DFT results

PBEsol+D3 gives LiBeAs (space group P63/mmc) a calculated E<sub>g</sub> (direct) of 2.330 eV.

In the lab, PbS (Fm-3m) shows a smallest direct gap of 0.41 eV (rocksalt, 300 K). GW (G0W0 from PBE) predicts that galena (PbS) (space group Fm-3m) has a calculated E<sub>g</sub> (direct) of 0.846 eV.

LDA predicts that AlPS4 (space group I222) (remark: doubtful: it relaxed to a cell whose proportions differ from the given one's by over 8%) has a calculated E<sub>g</sub> (direct) of 2.060 eV.

PBE predicts that ScCdInC2 (space group P-4m2) (on the lattice of ScZnInC2) has a calculated E<sub>g</sub> (direct) of 0.236 eV.